Computed values

compound  space group  system  theory  remark  result
bare Si(001) slab with the (2×1) reconstruction  -  band of the Ge-Si stretch of SiH2 bonded to C and Ge (mixed with the motion of the slab's own bonds; one mode per cell) at the reacting site after the step SiH3CH3(g) → SiH2CH3* + H* (at the two atoms of one dimer (bare Si and bare Ge)), 2.4 nm² supercell  rev-vdW-DF2  the product may have lower forms  harmonic wavenumber 341 cm⁻¹
Al-doped SiGe (F-43m, 2.2×10²⁰ cm⁻³, 0.926% of Si sites substituted)  -  ordered alloy, neutral dopants in a periodic supercell, undoped r2SCAN lattice parameters, without SOC  LAK on r2SCAN geometries  not checked against measurements  E_VBM − EF 0.128 eV; energy difference between the conduction band edge and the Fermi level (Ec − EF) 1.214 eV
wurtzite GaN  P63mc  interstitial Pd diffusion, path: the lowest for long-range travel within one plane, charge +2  HSE06 hybrid DFT  a change of spin could lower the barrier; a rival form or path lies close; the supercell may bias an open shell's anisotropy; not checked against measurements  lowest eigenvalue of the saddle-point elastic dipole tensor relative to the orientation-averaged ground state (positive for lattice expansion) 1.0 eV; middle eigenvalue of ΔP = P_saddle − ⟨P_ground state⟩, with ⟨ ⟩ the average over orientations (positive for lattice expansion) 4.8 eV; maximum eigenvalue of the elastic dipole difference P_saddle − ⟨Pgs⟩, with ⟨ ⟩ the average over orientations (positive = expansive) 7.9 eV
body-centered cubic Mo(211) with one adsorbed H atom in each surface cell  -  periodic surface cell of 146 Å²  r2SCAN meta-GGA  not checked against measurements  fraction of reflected electrons with conserved in-plane wavevector 0.89; fraction of electrons reflected into a different band 0.20
clean (110) surface of tungsten  -  reaction Hf(OtBu)4 → Hf(OtBu)3* + OtBu* (Hf(OtBu)4 = tetrakis(tert-butoxo)hafnium) at a full inhibitor layer of pyridine (bound by pyridine → C5H4N* + ½ H2; 4.7 per nm²), 1.48 nm² surface unit cell  r2SCAN+rVV10  not checked against measurements; a structure isn't fully relaxed; from a constrained structure, not a true saddle; the inhibitors move aside, over an unknown barrier  transition-state energy referenced to the reactants at infinite separation 4.26 eV; activation barrier from the adsorbed state 5.20 eV; TS energy on the inhibited surface relative to that on the uninhibited surface, each at its best site 7.17 eV
perovskite SrTiO3 with 1 Zn for Ti and 2 Ta for Ti in 8 formula units  -  lowest arrangement found, stress-free, space group P1, pseudocubic axes a ≤ b ≤ c, single domain at 0 K and fixed strain  r2SCAN+rVV10 with PBEsol's Born charges and ε∞  this method missed its lab check; the cell is polar, so this may be a frozen ferroelectric's response; its symmetry isn't settled; omits the quantum motion that keeps real SrTiO3 non-polar  large-signal permittivity along a over ±1 MV/cm 123; induced polarization along the a axis at 1 MV/cm for the stiffer field polarity 10.65 μC/cm²; a-axis stored energy density U at 1 MV/cm for the stiffer polarity 4.48 J/cm³; dielectric polarisation induced along a by a 1 MV cm⁻¹ field in the higher-permittivity sense 10.99 μC/cm²; a-axis stored energy density U at 1 MV/cm for the softer polarity 4.60 J/cm³
clean (111) surface of iridium  -  reaction MoOCl4 → MoOCl3* + Cl*, 1.02 nm² supercell, gas pressure 10 Pa  transition-state theory on rev-vdW-DF2//r2SCAN+rVV10  this method missed its lab check on sticking probabilities; a lower, reacted state exists; other bonds change too; the adsorbed molecule has a nearly broken bond  Arrhenius Ea of the reaction from the adsorbed state at 250 °C 0.18 eV; log10 of the rate constant from the adsorbed state in s⁻¹ at 250 °C 11.1; log10(r_fwd / s⁻¹) per site at 250 °C, reverse reaction neglected 4.2
Cl substituting for Al at the coincidence interface of Al-terminated θ-CuAl2(001) with O-terminated α-quartz SiO2(0001)  -  solute coverage 1 atom per 1.08 nm², 3:5 coincidence cell, 15° rotation, SiO2 strained 3.5% and -0.4%  GGA-PBEsol  the same calculation in r2SCAN missed its lab check; an idealized interface, with no sites tried inside the SiO2; the partner has distorted; the fracture surfaces are metastable; the conductor would break within itself first; the bare oxygen-rich face may have a lower form  Rice-Wang embrittlement energy per solute atom, signed negative for embrittlers and positive for cohesion enhancers, solute ending up on the CuAl2 fracture surface -0.26 eV
α-cristobalite SiO2(101) with 4.9 single silanols per nm²  -  band of the Si-O stretch of O bonded to Hf and Si (mixed with the Hf-O stretch of O bonded to Hf and Si; one mode per cell) at the reacting site after the step O-HfCl3* + H2O → O-HfCl2(OH)* + HCl (earlier: HfCl4 binds at O-H and loses Cl as HCl), 1.6 nm² cell  rev-vdW-DF2  such values missed their lab check in r2SCAN+rVV10; the product may have lower forms  harmonic wavenumber 983 cm⁻¹
otherwise clean GaAs(001)-β2(2×4)  -  reaction AsH2* → AsH* + H* (decomposition of an adsorbed fragment; the group's H moves to a surface As atom that is three or more bonds from its site, and its As atom bonds to a surface Ga atom that is two bonds from its site) at a threefold atom at the trench's edge and the dimer atom that it bears (Ga-AsH2 and As-H), 2.55 nm² cell  HSE06-D3(BJ)//r2SCAN+rVV10  r2SCAN+rVV10 missed its lab check on barriers  ΔE‡ 1.35 eV; reverse barrier height Eb,rev 0.83 eV
clean (0001) surface of ruthenium  -  reaction AcOH → OAc* + H* (by O-H scission; AcOH = acetic acid), 1.01 nm² surface unit cell  RPBE//r2SCAN+rVV10  r2SCAN+rVV10 missed its lab check on barriers  activation barrier from the adsorbed state 0.58 eV; transition-state energy referenced to the reactants at infinite separation 0.38 eV
InGaZnO4  P2/m  Y on Ga's site, with its cations ordered, in its lowest form at each charge  r2SCAN meta-GGA  not checked against measurements  V_rel (q = 0) 13.3 Å^3; strain derivative of the formation energy in charge state 0 under tensile biaxial strain in the (001) plane -67 meV/%; dE_f/dε (uniaxial stress ∥ [100], tensile ε > 0, q = 0) -2 meV/%
loss of one O atom from adsorbed HCO to the Al/Rh-terminated RhAl(110) surface, leaving CH* and O*  -  -  rev-vdW-DF2  not checked against measurements  reaction energy with each species adsorbed separately -0.17 eV
cubic diamond (C)  -  interstitial He diffusion, path: the lowest for long-range travel, charge 0  HSE06 hybrid DFT  the same calculation in r2SCAN missed its lab check  lowest eigenvalue of the saddle-point elastic dipole tensor relative to the orientation-averaged ground state (positive for lattice expansion) -13.2 eV; middle eigenvalue of ΔP = P_saddle − ⟨P_ground state⟩, with ⟨ ⟩ the average over orientations (positive for lattice expansion) 11.1 eV; maximum eigenvalue of the elastic dipole difference P_saddle − ⟨Pgs⟩, with ⟨ ⟩ the average over orientations (positive = expansive) 11.1 eV
polar orthorhombic (Pca21) Hf0.5Zr0.5O2 with Y on 12.5% of the cation sites and W on 6.25% of the cation sites  -  unstressed, disorder represented by a single Hf13Zr13Y4W2O64 quasirandom cell  r2SCAN meta-GGA  not checked against measurements  average high-frequency dielectric constant ε∞ 4.87
gas-phase dissociative ionization e⁻ + GeMe3Br → GeMe3⁺ + Br + 2 e⁻  -  -  CCSD(T)//ωB97X-D3(BJ)  not checked against measurements  thermochemical reaction threshold ΔE(0 K) 10.21 eV
gas-phase dissociation NHiPr → (CH3)2CNH + H  -  parent molecule: isopropylaminyl radical  B2GP-PLYP-D3(BJ)//ωB97X-D3(BJ)  not checked against measurements  bond strength (BDE, 0 K) 0.93 eV
single Ag adatom at a square-microfacet (A-type) step on the Co(0001) surface  -  -  r2SCAN+rVV10  this method missed its lab check on barriers  hop barrier on the terrace at the top of the step 0.050 eV; barrier to adatom hopping along the ascending step edge, on the lower terrace side 0.153 eV; hopping barrier for interlayer transport down the step, measured from the upper-edge site 0.570 eV; EES (hopping), descent saddle relative to terrace saddle 0.534 eV; step-descent barrier by exchange, from the upper step edge 0.522 eV; Ehrlich-Schwoebel (ES) barrier, exchange mechanism, as descent saddle minus terrace saddle 0.486 eV
CaF2  Fm-3m  fluorite structure, (001)[100] shear, other stress components relaxed  r2SCAN meta-GGA  -  shear stress based on instantaneous area at a shear strain γ of 21% 7.27 GPa
MnCl2(s)  R-3m  etch reaction MnCl2(s) + 2 PMe3(g) → MnCl2(PMe3)2(g)  ωB97M-V//r2SCAN+rVV10  only r2SCAN+rVV10 has a lab check's verdict  ΔE_rxn per atom removed (overall reaction) 0.34 eV
gas-phase reaction SiPh(OMe)3 + H2O → Si(OH)(OMe)3 + C6H6  -  -  transition-state theory on CCSD(T)//PBE0-D3(BJ)  not checked against measurements; the barrier from the reactants' complex may be much higher  lg(k′/s⁻¹) at 200 °C and 100 Pa coreactant partial pressure, pseudo-first-order -16.2; lg(k′/s⁻¹) at 300 °C and 100 Pa coreactant partial pressure, pseudo-first-order -13.1; lg(k′/s⁻¹) at 400 °C and 100 Pa coreactant partial pressure, pseudo-first-order -10.8
In2O3 (Ia-3) with La on 3.12% of the In sites (9.5×10²⁰ cm⁻³)  -  periodic array of neutral dopants, site beside 6 O, at the undoped r2SCAN lattice, site symmetry 2, no spin-orbit coupling  r2SCAN meta-GGA  not checked against measurements; another form is close in energy, and other methods may prefer it  ΔEV on doping (host-core aligned) -0.019 eV; fraction of spectral weight preserved at the valence band edge 96 %; proportion of the VBM wavefunction residing on La 1.4 %; energy shift of the bottom of the conduction band on doping, with the cores of the host atoms lined up 0.118 eV; CBM spectral weight 94 %; lanthanum character of the conduction band edge 0.3 %
Al2O3 on Si(001)  -  Si atom (bonded to 1 O at 1.68 Å and 3 Si at 2.37 to 2.46 Å; 1.4 Å from the defect's centre; 0.5 Å into the Si from the interface) at an O vacancy (charge 0; 0.2 Å into the amorphous Al2O3 from the interface) in a stack  r2SCAN ΔSCF on HSE06 geometries  atoms' shifts narrowly missed their lab check; one small model of the interface; includes a wider rearrangement of the stack; the frozen core made Si's shifts 12% too large in test molecules  Si 2p BE shift (zero at the mean line inside defect-free Si) 1.05 eV
beta-La  -  r²SCAN geometry  PBEsol + Boltzmann transport with a constant mean free path  not checked against measurements; the structure isn't fully relaxed; the lattice has imaginary phonons at 295 K in one or more functionals  orbital MR (B ⊥ I, Bλ = 100 T nm, three-axis average) 1.3 %; orbital MR (B ⊥ I, Bλ = 1000 T nm, three-axis average) 33 %; orbital LMR at B × MFP = 100 T nm (mean of three axes) 0.75 %; orbital LMR at B × MFP = 1000 T nm (mean of three axes) 20 %